Crystal	Symmetry	Functional	Remark	Bulk modulus B_0 [GPa]	measured
Zn2PtAg	Pmmm	DFT-PBEsol	-	148	-
Zn3TiRh4	P4/mmm	DFT-PBEsol	-	209	-
TaV2MoP4	Pmm2	PET-OMat-S (machine-learned potential)	-	181	-
Hf2ZrNi4Sb4	I-42m	PET-OMat-S (machine-learned potential)	-	105	-
Mn7Ir	I4/mmm	SevenNet-0 (machine-learned potential)	-	436	-
Hg5SSeTe3	R3m	SOGGA	-	47	-
W2MoPd	P4/mmm	hybrid DFT (HSE06)	-	286	-
Hf3ZrCN3	P4/mmm	MACE-MPA-0 (machine-learned potential)	-	273	-
ZrNi5As	P4/mmm	DFT-PBEsol	-	181	-
TaTiWMo	F-43m	DFT-PBEsol	-	223	-
ZrPtGe	F-43m	PET-OMat-S (machine-learned potential)	-	142	-
Sc2InAl2N5	R3m	hybrid DFT (HSE06)	-	230	-
ZrRuCuZn	Pmmm	SevenNet-l3i5 (machine-learned potential)	doubtful: it relaxed to a cell whose proportions differ from the given one's by over 8%	146	-
SrSnF6	R-3	hybrid DFT (HSE06)	-	45	-
CoPtNi2	P4/mmm	DFT-PBEsol	-	238	-
Sc2GeC	P63/mmc	MACE-MPA-0 (machine-learned potential)	-	96	-
KGe2H3O5	P1	MACE-MPA-0 (machine-learned potential)	-	36	-
GaB2As2Sb	I-4m2	DFT-PBEsol	-	98	-
Pd2NiGa	P4/mmm	DFT (r2SCAN)	-	181	-
CsNaZn2P2	P-3m1	DFT-PBEsol	-	42	-
ZnGa2SnAs4	I-42m	DFT-PBEsol	-	65	-
LiZrIrSi	F-43m	DFT-PBEsol	-	172	-
V2CuSi	P4/mmm	hybrid DFT (HSE06)	-	196	-
InTe-II	-	PET-OMAD-S (machine-learned potential)	-	45	bulk modulus = 69.7 GPa (6-coordinate)